DFT results

| compound | method | remark | energy of dissociation at 0 K [eV] |
|---|---|---|---|
| Cl loss from SOCl₂⁺ to give SOCl⁺ in the gas phase | ωB97M-V//ωB97X-D3(BJ) | not checked against measurements | 0.94 |